Calculations on NbWSSe3 (P3m1) (+2% (0001) biaxial strain, out-of-plane dimension fixed) with DFT-PBE yield a density of states within about 0.2 eV of the Fermi level of 0.504 states/eV per atom.

Calculations on Ta5TiC6 (C2/m) (+1.5% biaxial strain in the (001) plane) with DFT-r2SCAN yield a lattice constant a of 16.58 Å, a lattice constant b of 3.196 Å, a lattice constant c of 5.407 Å, a density of 12.63 g/cm³, a mean distance to the nearest neighbour of 2.228 Å and a shortest distance from Ti to its first shell of neighbours of 2.225 Å.